Simulation summary

With r2SCAN on HSE06 geometries, we obtain for a vanadium atom occupying a Si lattice site neighboring a Mg atom occupying a Si lattice site in 4H-SiC in P6₃mc, No. 186 (4H polytype, charge +1, spin 1, on the hexagonal site of Si and the quasi-cubic site of Si, about Cs symmetry, nucleus: Si with 4 C at 1.84 to 1.88 Å, 1.84 Å from the atom with the most spin, mean of 2 alike) (remark: the isotropic part lacks core polarization) an A_iso(²⁹Si) of 12.9 MHz and a ²⁹Si anisotropic HFCC A_aniso (A∥ = A_iso + 2A_aniso) of 0.35 MHz. Calculations on a vanadium atom occupying a Si lattice site in β-Si₃N₄ (charge -2, spin 3/2, about Cs symmetry, nucleus: Si with 4 N at 1.65 to 1.77 Å, 3.0 Å from the atom with the most spin, mean of 2 alike) with r2SCAN on HSE06 geometries (remark: the isotropic part lacks core polarization) yield an A_iso(²⁹Si) of -11.8 MHz and a ²⁹Si anisotropic HFCC A_aniso (A∥ = A_iso + 2A_aniso) of -0.75 MHz. Calculations on a Si atom occupying a La lattice site neighboring a F atom occupying an O lattice site (Si_La–F_O) in hexagonal La₂O₃ (charge +1, spin 1/2, on the O site with 6 La at a mean 2.73 Å, about C1 symmetry, nucleus: Si with 4 O at 1.65 to 1.68 Å, part of the defect, 3.97 Å from the atom with the most spin) with PBEsol on HSE06 geometries (remark: this charge is never the stable one; the cell is far too small for this state; the isotropic part lacks core polarization) yield an A_iso(²⁹Si) of -15.3 MHz and a ²⁹Si anisotropic HFCC A_aniso (A∥ = A_iso + 2A_aniso) of -0.21 MHz. Calculations on a Co atom occupying a Hf lattice site (Co_Hf) in hafnon (HfSiO₄) (charge +1, spin 3, about C1 symmetry, nucleus: Si with 4 O at 1.59 to 1.67 Å, 3.34 Å from the atom with the most spin) with HSE06 (remark: a lower, rearranged state exists; the ground state is unsure; the isotropic part lacks core polarization) yield an A_iso(²⁹Si) of 4.84 MHz and a ²⁹Si anisotropic HFCC A_aniso (A∥ = A_iso + 2A_aniso) of -0.26 MHz. Calculations on a substitutional Se atom neighboring a substitutional Au atom (Se_Si–Au_Si) in diamond cubic Si (charge +2, spin 1/2, about Cs symmetry, nucleus: Si with 4 Si at 2.34 to 2.37 Å, 6.08 Å from the atom with the most spin, mean of 2 alike) with HSE06 (remark: the isotropic part lacks core polarization) yield an A_iso(²⁹Si) of -13.7 MHz and a ²⁹Si anisotropic HFCC A_aniso (A∥ = A_iso + 2A_aniso) of -4.69 MHz. With r2SCAN on HSE06 geometries, we obtain for an interstitial H atom (Hᵢ) in zircon (ZrSiO₄) (charge 0, spin 1/2, about C1 symmetry, nucleus: Si with 4 O at 1.60 to 1.69 Å, 3.87 Å from the atom with the most spin) (remark: this charge is never the stable one; the isotropic part lacks core polarization) an A_iso(²⁹Si) of -6.87 MHz and a ²⁹Si anisotropic HFCC A_aniso (A∥ = A_iso + 2A_aniso) of -0.38 MHz. With HSE06, we obtain for a Si atom occupying a Zr lattice site neighboring a Si atom occupying a Zr lattice site (Si_Zr–Si_Zr) in monoclinic ZrO₂ (charge -1, spin 1/2, about C1 symmetry, nucleus: Si with 4 O at 1.64 to 1.67 Å, part of the defect, 5.87 Å from the atom with the most spin) (remark: this charge is never the stable one; the isotropic part lacks core polarization) an A_iso(²⁹Si) of 0.03 MHz and a ²⁹Si anisotropic HFCC A_aniso (A∥ = A_iso + 2A_aniso) of -0.05 MHz. Calculations on an interstitial K atom neighboring a C atom occupying an O lattice site (Kᵢ–C_O) in low quartz (SiO₂) (charge +1, spin 1, about C1 symmetry, nucleus: Si with 3 O at 1.61 to 1.63 Å and 1 C at 1.82 Å, 1.82 Å from the atom with the most spin) with PBEsol on HSE06 geometries (remark: the isotropic part lacks core polarization) yield an A_iso(²⁹Si) of 28.5 MHz and a ²⁹Si anisotropic HFCC A_aniso (A∥ = A_iso + 2A_aniso) of 1.46 MHz. With PBEsol on HSE06 geometries, we obtain for a C atom occupying a N lattice site neighboring a C atom occupying a N lattice site (C_N–C_N) in Si₂N₂O in Cmc2₁, No. 36 (charge 0, spin 1, about C1 symmetry, nucleus: Si with 1 O at 1.63 Å, 2 N at 1.72 to 1.73 Å and 1 C at 1.80 Å, 3.55 Å from the atom with the most spin) (remark: the isotropic part lacks core polarization) an A_iso(²⁹Si) of 16.4 MHz and a ²⁹Si anisotropic HFCC A_aniso (A∥ = A_iso + 2A_aniso) of -0.66 MHz. With HSE06, we obtain for Cr on Si's site in zinc-blende SiGe in F-43m (an ordered alloy, charge 0, spin 1, about Td symmetry, nucleus: Si with 4 Ge at 2.39 to 2.40 Å, 3.92 Å from the atom with the most spin, mean of 12 alike) (remark: may be spin-contaminated; the isotropic part lacks core polarization) an A_iso(²⁹Si) of -6.79 MHz and a ²⁹Si anisotropic HFCC A_aniso (A∥ = A_iso + 2A_aniso) of 0.75 MHz.